{"compound": "tantalum replacing one titanium atom 4.5 Å below the silicon-terminated (021) face of C49-TiSi2", "system": "a shortest, c intermediate, b longest axis", "method": "rev-vdW-DF2", "remark": "the real surface would probably be partly covered by its own adatoms", "Ta height above the topmost atoms of the clean surface [Å]": -4.45, "Ta displacement from the ideal lattice site [Å]": 0.02, "shortest Ta–Si distance [Å]": 2.61, "q_Bader(Ta) [e]": 0.82, "largest atomic displacement in the host lattice [Å]": 0.04}